Calculated properties

Ti_Ga⁰ in TiGa3 (Pm-3m) (Ga-rich environment, 32 atoms per supercell) was studied in rVV10 (remark: doubtful: it includes the strain energy of another functional's geometry), where its E_form equals 0.0 eV.

Within DFT (r2SCAN), C_i⁰ in Li3Ga2 (R-3m) (Ga-rich environment, 35 atoms per supercell) (remark: doubtful: it includes the strain energy of another functional's geometry) is found to have an E_form of 2.9 eV.

Within PET-MAD-S 1.6 (machine-learned potential), H_i⁰ in MoSeTe (P-6m2) (24-atom cell, chemical potentials of the pure elements) (remark: doubtful: it includes the strain energy of another functional's geometry) is found to have an E_form of 0.6 eV.

Within DFT (r2SCAN), Sn_Au⁰ (next to 9 Au and 3 Sn) in zeta′-Au5Sn (Au-rich environment, 24 atoms per supercell) (remark: doubtful) is found to have an E_form of 0.7 eV.

V_Mo⁰ in a sheet of MoSe2 (Se-rich environment, 36 atoms per supercell) was studied in DFT (PBEsol), where its E_form equals 4.1 eV.

A neutral Zr-on-Ti antisite in ZrTiN2 (R-3m) (28-atom cell, from the pure elements) was studied in TPSS (remark: doubtful: it includes the strain energy of another functional's geometry), where its E_form equals 0.0 eV.

Within DFT-LDA, a neutral Se interstitial in BiSeI (Pnma) (24-atom cell, from the pure elements) (remark: doubtful: it includes the strain energy of another functional's geometry) is found to have an E_form of 1.1 eV.

V_Zn⁰ in ZnS (I-4m2) (biaxially strained by -1.5% in the (001) plane, supercell of 32 atoms, zinc-rich) was studied in PET-OMat-S+D3(BJ) (machine-learned potential), where its E_form equals 4.2 eV.

Within SevenNet-l3i5 (machine-learned potential), a neutral Li interstitial in YNbO4 (P2/c) (24-atom cell, from the pure elements) is found to have an E_form of 0.3 eV.

Within vdW-DF, Zn_Cd⁰ (site 2 of 2) in ordered Cd0.4Zn0.6S0.8Se0.2 (Cm) (30-atom cell, chemical potentials of the pure elements) (remark: doubtful: it includes the strain energy of another functional's geometry) is found to have an E_form of -0.7 eV.

A neutral As-on-Al antisite in zinc-blende AlAs (F-43m) (54-atom cell, Al-rich) was studied in DFT (PBEsol) (remark: doubtful: it includes the strain energy of another functional's geometry), where its E_form equals 3.0 eV.

A neutral Se-on-Mo antisite in TiMoS2Se2 (P3m1) (24-atom cell, from the pure elements) was studied in DFT-LDA (remark: doubtful: it includes the strain energy of another functional's geometry), where its E_form equals 4.5 eV.